Computed values

formula  symmetry  theory  remark  enthalpy of formation [eV per atom]  experiment
rhombohedral MgGa2GeO6  R-3, rhombohedral  RPA@r²SCAN  -  -2.21  -
orthorhombic PbZrSe3  Pnma, orthorhombic  PET-OMAD-S (machine-learned potential)  -  -0.99  -
trigonal CsKGe2As2  P3m1, trigonal  r²SCAN  -  -0.37  -
rhombohedral Ga5P2BiSb2  R3m, rhombohedral  GGA-PBEsol  -  -0.11  -
rhombohedral NaHF2  R-3m, rhombohedral  N12  -  -2.30  formation enthalpy -920.27 kJ/mol (298 K)
tetragonal Pt3AuZn4  P4/mmm, tetragonal  SCAN+rVV10  doubtful: it includes the strain energy of another functional's geometry  -0.53  -
tetragonal NaBaAgHfS4  P-421m, tetragonal  HSE  -  -1.47  -
trigonal KIrO2  P-3m1, trigonal  r²SCAN  -  -1.01  -
FeCo7  Cmmm  r²SCAN  -  -0.04  -
tetragonal ScPdSn2  P4/nmm, tetragonal  GGA-PBEsol  -  -0.67  -
LaPtSbO6  P-31c  GGA-PBEsol  -  -1.89  -
rhombohedral CaMnCl6  R-3, rhombohedral  HSE  -  -1.41  -
Ni2AuAgIn2  Amm2  r²SCAN  -  -0.10  -
WCo3Al2  P4/mmm  DFT-LDA  -  -0.47  -
high quartz (SiO2)  -  HSE  doubtful: it includes the strain energy of another functional's geometry  -2.92  SiO2 (α quartz, P3121): formation enthalpy -911 kJ/mol (298.15 K)
tetragonal FeNiCu2  I-4m2, tetragonal  HSE  doubtful: it includes the strain energy of another functional's geometry  0.06  -